Calculated properties

Calculations on Au on Al's site at the Sb core of the 90° Shockley partial in AlSb (aluminum antimonide) (F-43m, #216) (Burgers vector 1/6⟨112⟩, line along ⟨110⟩, glide plane (111), core structure: glide set, with the double-period reconstruction, one defect per 17.5 Å of line) with r2SCAN yield a distance between gold and its closest atom in the bulk, charge -2 of 2.67 Å and a Löwdin atomic charge on Au in the bulk (q = -2) of 0.51 e.